First-principles data

Formula  System  Theory  Remark  Log10 of the equilibrium fractional coverage by the intact molecule, ignoring reactions (400 °C)
amorphous SiO2 with 4.1 OH per nm²  MoO2Cl2 adsorbed on a full inhibitor layer of benzotriazole (bound by benzotriazole + OH* → C6H4N3* + H2O; 2.1 per nm²), 1.45 nm² cell, gas at 10 Pa  transition-state theory on r2SCAN+rVV10  not checked against measurements; one patch of a glass that a learned potential made; the slab has a lower form; with estimated vibrations  -4.8